InGaZnO₄, PKA on the O sublattice, layered, Ga/Zn-ordered structure, axes b < a < c, bonded to 3 In and 1 Zn, 182-atom cell at 0 K, kicked along [0.04 1 0.49], 31° from pointing at a bonded neighbour, on a line that passes 1.1 Å from the O atom 2.6 Å ahead
functional: r2SCAN molecular dynamics
peak kinetic energy of any non-PKA atom (11.9 eV recoil): 1.6 eV
peak kinetic energy of any non-PKA atom (17.2 eV recoil): 2.2 eV

BN, PKA on the B sublattice, hexagonal BN structure, atom with 3 N neighbours, 192 atoms at 0 K, lattice from r2SCAN+rVV10, recoil direction [1 -0.49 -0.51 -0.02] (31° from a bond), passing 0.1 Å from the B atom 2.5 Å along the path
functional: r2SCAN molecular dynamics
peak kinetic energy of any non-PKA atom (42.8 eV recoil): 7.7 eV
peak kinetic energy of any non-PKA atom (51.4 eV recoil): 11.5 eV
peak kinetic energy of any non-PKA atom (61.6 eV recoil): 17.7 eV
peak kinetic energy of any non-PKA atom (67.5 eV recoil): 21.0 eV
peak kinetic energy of any non-PKA atom (74 eV recoil): 25.0 eV

GaN (P6₃mc), PKA on the Ga sublattice, wurtzite, coordinated by 4 N, 192-atom supercell at 0 K, recoil direction about 3° from [000-1] and 69° from the direction to a bonded neighbor, impact parameter 0.2 Å with the N atom 3.2 Å ahead
functional: r2SCAN molecular dynamics
peak kinetic energy of any non-PKA atom (11.9 eV recoil): 1.2 eV
peak kinetic energy of any non-PKA atom (14.3 eV recoil): 1.6 eV
peak kinetic energy of any non-PKA atom (17.2 eV recoil): 2.1 eV
peak kinetic energy of any non-PKA atom (20.6 eV recoil): 3.0 eV
peak kinetic energy of any non-PKA atom (24.8 eV recoil): 4.0 eV
peak kinetic energy of any non-PKA atom (29.7 eV recoil): 5.4 eV

ordered In₀.₅Ga₀.₅As, PKA on the Ga sublattice, [-0.61 -1 0.69] kick in CuAu-ordered zinc blende, 144-atom cell, T = 0 K, struck atom bonded to 4 As, 12° from the nearest bond, line passing 0.5 Å from the As atom 2.4 Å ahead
functional: r2SCAN molecular dynamics
peak kinetic energy of any non-PKA atom (6.91 eV recoil): 4.3 eV
peak kinetic energy of any non-PKA atom (8.29 eV recoil): 5.3 eV
peak kinetic energy of any non-PKA atom (9.95 eV recoil): 6.5 eV
peak kinetic energy of any non-PKA atom (11.9 eV recoil): 8.0 eV
peak kinetic energy of any non-PKA atom (14.3 eV recoil): 9.8 eV
peak kinetic energy of any non-PKA atom (15.7 eV recoil): 10.8 eV